First-principles data

Within MACE-MPA-0 (machine-learned potential), CSi3 (P-4m2) (remark: doubtful: it relaxed to a cell whose proportions differ from the given one's by over 8%) is found to have a G_Hill of 48.41 GPa, an E_VRH of 126.7 GPa, an elastic tensor component C11 of 167.6 GPa, an elastic tensor component C12 of 61.08 GPa, an elastic tensor component C13 of 91.22 GPa and an elastic tensor component C33 of 177.1 GPa.